DFT (PBEsol) predicts that HfO2 [Pca2_1, #29] has an energy relative to the fluorite structure of -48.02 meV/atom.